SrWO2N (space group Pmma, orthorhombic); r²SCAN; net magnetic moment μ: 0.00 Bohr magnetons per atom
LiNbO3 (space group Pna21); at 0 K, r2SCAN; largest component of the clamped Pockels tensor: 28.68 pm/V; maximum clamped electro-optic figure of merit n³r: 296.1 pm/V; best-direction ratio of clamped n³r to the dielectric constant along the field: 6.86 pm/V